crystal; symmetry; case; measured; functional; remark; result
CuMg2GaTe4; #121; -; -; r²SCAN; -; bulk elastic modulus 44 GPa
LaY2Te4(023) surface; #63; -; -; r²SCAN+rVV10; -; specific surface energy 0.59 J m⁻²
Mg2V3O8; #12; -; -; r²SCAN+U; -; formation energy -2.64 eV atom⁻¹
La2InSi2; #55; -; -; r²SCAN; -; lowest principal value of ρe-ph at room temperature from r2SCAN with any correction for spin-orbit interaction 33.39 micro-ohm cm
NdCu3Ni4O12; #204; -; -; r²SCAN; -; "crystallographic density Dx 6.79 g/cc; ΔE vs. competing phases -23 meV/atom; density of states at the Fermi energy 0.17 per eV per atom"
Ca3Ge2As4; #14; -; -; HSE06 with spin-orbit coupling where it matters, over all directions; -; me* 0.56 m0
hexagonal dilithium peroxide; -; gap: HSE06, wavelength: 589, thickness: 500; -; r²SCAN with independent particles and HSE06's gap, at long wavelengths; -; "long-wavelength refractive index (IPA) 1.64; independent-particle birefringence Δn in the long-wavelength limit 0.323"
cubic germanium monotelluride; -; -; GeTe (R3m): electronic permittivity 37 (crystalline, degenerate p-type); r²SCAN; -; optical dielectric constant calculated with r2SCAN 88.01
rock-salt titanium mononitride; -; -; shear modulus 192 GPa (cubic), Young's modulus 350 GPa; r²SCAN; -; "shear modulus 202 GPa; Young's modulus 495 GPa"
fcc nickel; -; -; -; Meep, on r²SCAN; -; "ER of the wire-grid polarizer (WGP) at 365 nm 23.8 dB; transmission of the wire grid at 365 nm 70 %"
ZnNi4O5; #12; -; -; r²SCAN+U, at 300 K with vibrations; -; mean atomic volume at room temperature including lattice vibrations from r2SCAN with a Hubbard U correction 9.39 A^3/atom
Bi2Sn3Te6; R-3m; -; -; HSE06+D3; -; "relative weight of the four-phonon channel in the scattering of phonons that carry heat, from HSE06-based Boltzmann transport at room temperature 10.8 %; mean free path above which phonons carry half of the heat at room temperature (Boltzmann transport, HSE06) 15.0 nm; HSE06 isotope effect P = κ_pure/κ_nat − 1 on the lattice thermal conductivity at room temperature 0.64 %"
CsTlPb; #8; -; -; r²SCAN; -; average volume per atom 44.8 A^3/atom
La2ZrS5(211) surface; #62; -; -; r²SCAN; -; specific surface energy 0.74 J m⁻²
Na2CuFeO4; P2/m; -; -; HSE06; the magnetic order is undecided; "max. atomic moment 3.78 μ_B; spontaneous magnetization 0.56 T; E(lowest non-FM order) − E(FM) 80 meV per magnetic atom"
YCdTl; #189; non-spin-polarized; -; r²SCAN; -; "shear modulus 40.8 GPa; Young's modulus 102 GPa"